First-principles data

a short-circuited RuO2(100)/ZrO2(001)/RuO2(100) capacitor with O-terminated electrodes and monoclinic P21/c ZrO2 (8 cation planes thick, clamped to the polar phase's lattice, twofold axis a along the polar phase's long axis, rutile RuO2 strained to fit the film, abrupt single-domain model) was studied in PBEsol on r²SCAN+rVV10 geometries (remark: not checked against measurements; an electrode reconstructed; an energy is sensitive to spin; an electrode reconstructed in the reference capacitor; the film didn't stay polar in the reference capacitor), where its energy relative to the same capacitor with a film that started polar equals 13 meV per formula unit.

An In atom (bonded to 5 O and 1 H; to 5 O without the defect; 1.82 Å from the defect) at interstitial H (charge -1; as H on metal; nearest metals Zn at 1.7 Å, In at 1.8 Å, Ga at 2.8 Å, Ga at 2.9 Å and Ga at 3.4 Å) in amorphous mixed oxide of indium, gallium and zinc in the atomic proportions 1:4:1 was studied in HSE06 on r²SCAN geometries (remark: such values missed their lab check, which had only other elements; a learned potential made the glass; usually not the lowest form at this charge), where its ¹¹⁵In quadrupolar coupling constant C_Q equals -154 MHz.

Within LAK on r²SCAN geometries, an O atom (bonded to 2 In and 2 Zn; 3.07 Å from the defect) at an O vacancy (charge 0; the missing O was bonded to 2 In and 2 Zn; nearest metals Zn at 1.5 Å, In at 1.9 Å, In at 2.0 Å, Zn at 2.9 Å and Zn at 3.5 Å) in amorphous In-Ga-Zn oxide (In:Ga:Zn = 5:1:3) (remark: such values missed their lab check; a learned potential made the glass; the structure isn't a minimum in HSE06) is found to have a C_Q (e²qQ/h) of ¹⁷O of 4.02 MHz.

Within r²SCAN+rVV10, the band of the O-H stretch of hydrogen-bonded OH bonded to two Zn (one mode per cell) at the reacting site after the step O-H* + O-ZnEt* → (O)2Zn* + C2H6 (earlier: ZnEt2 binds at O-H and loses Et as C2H6) on InGaZnO4 (amorphous, surface OH: 6.9 nm⁻²) (lateral cell size 1.2 nm²) (remark: such values missed their lab check in r2SCAN+rVV10; one small patch, and a learned potential made the glass; the product may have lower forms; rough for a hydrogen-bonded group) is found to have a ν_anh (Morse estimate) of 3466 cm-1.